We ran HSE on N substituting for the Si atom at a dangling-bond site (three C back bonds) near the interface between SiO2 and the polar faces of 4H-SiC (0.8 Å into the 4H-SiC from interface 1, the Si face, (0001), of 4H-SiC against SiO2) (remark: one site in one model; one charge is only metastable; this method missed its lab check) and found that its transition level above valence band of 4H-SiC (+2/+1) is -0.30 eV, its transition level above valence band of 4H-SiC (0/-1) is 3.25 eV and its transition level above valence band of 4H-SiC (-1/-2) is 3.33 eV.